[r2SCAN] Ir2PtNi (I-4m2), +1.5% equibiaxial strain in (001): cell parameter a = 3.843 Å, cell parameter along the c axis = 7.477 Å, calculated density = 19.19 g/cm^3, average distance from each atom to its closest neighbor = 2.681 Å, minimum first-shell distance around Ni = 2.681 Å, first-shell Ni bond distance (max.) = 2.718 Å
[PET-OMAD-S (machine-learned potential)] Sr2PBr (I4_1/amd): volume = 30.1 A^3/atom